Computed values

At the DFT (r2SCAN) level, BaNa4O4Sr (No. 164) shows an elastic shear modulus of 39 GPa and a Young's modulus (Y) of 98 GPa.

According to DFT (r2SCAN), Ga12ReTb4 (No. 229) has an elastic shear modulus of 47 GPa and a Young's modulus (Y) of 119 GPa.

At the r2SCAN+rVV10 level, Zr2S (P63/mmc) shows an elastic shear modulus of 68 GPa and a Young's modulus (Y) of 174 GPa.

At the DFT (r2SCAN) level, monazite-type O4PY shows an elastic shear modulus of 66 GPa and a Young's modulus (Y) of 171 GPa.

At the DFT (r2SCAN) level, B2HfNb (No. 63) shows an elastic shear modulus of 140 GPa and a Young's modulus (Y) of 345 GPa.

According to r2SCAN+rVV10, AlCuSe8Zn6 (No. 216) has an elastic shear modulus of 29 GPa and a Young's modulus (Y) of 75 GPa.

At the DFT (r2SCAN) level, SSe8 (No. 152) shows an elastic shear modulus of 7 GPa and a Young's modulus (Y) of 17 GPa.

According to r2SCAN+rVV10, BrInSe2Sn2 (No. 11) has an elastic shear modulus of 15 GPa and a Young's modulus (Y) of 39 GPa.

According to DFT (r2SCAN), Ge15Si8Sn (No. 111) has an elastic shear modulus of 58 GPa and a Young's modulus (Y) of 140 GPa.

According to DFT (r2SCAN), AlCa2GaO5 (No. 46) has an elastic shear modulus of 77 GPa and a Young's modulus (Y) of 198 GPa.

According to DFT (r2SCAN), BeLi2Pd2 (No. 71) has an elastic shear modulus of 23 GPa and a Young's modulus (Y) of 62 GPa.

At the r2SCAN+rVV10 level, BrTeY (No. 62) shows an elastic shear modulus of 19 GPa and a Young's modulus (Y) of 49 GPa.

According to r2SCAN+rVV10, Pr3SbSe3 (No. 214) has an elastic shear modulus of 25 GPa and a Young's modulus (Y) of 63 GPa.

According to r2SCAN+rVV10, F5H5Hg3O3 (No. 4) has an elastic shear modulus of 13 GPa and a Young's modulus (Y) of 35 GPa.

At the DFT (r2SCAN) level, CsN44Nb2Si22TiW8 (No. 6) shows an elastic shear modulus of 44 GPa and a Young's modulus (Y) of 109 GPa.

At the DFT (r2SCAN) level, BaSi2O5 (P21/c) shows an elastic shear modulus of 36 GPa and a Young's modulus (Y) of 93 GPa.

According to DFT (r2SCAN), BLaN2 (No. 167) has an elastic shear modulus of 55 GPa and a Young's modulus (Y) of 147 GPa.

At the DFT (PBEsol) level, InPbPdPt (No. 63) shows an elastic shear modulus of 33 GPa and a Young's modulus (Y) of 90 GPa.

According to DFT (r2SCAN), N4NaSi6 (No. 9) has an elastic shear modulus of 89 GPa and a Young's modulus (Y) of 220 GPa.

According to DFT (r2SCAN), Al4Co3Ru (No. 166) has an elastic shear modulus of 138 GPa and a Young's modulus (Y) of 337 GPa.

According to DFT (r2SCAN), GaMgO4Sc (No. 10) has an elastic shear modulus of 75 GPa and a Young's modulus (Y) of 197 GPa.

At the DFT (r2SCAN) level, MgO4TiZn (No. 91) shows an elastic shear modulus of 81 GPa and a Young's modulus (Y) of 209 GPa.

At the r2SCAN+rVV10 level, AuPt3Sb8 (No. 148) shows an elastic shear modulus of 57 GPa and a Young's modulus (Y) of 146 GPa.

At the r2SCAN+rVV10 level, GaThTe3 (R-3) shows an elastic shear modulus of 11 GPa and a Young's modulus (Y) of 29 GPa.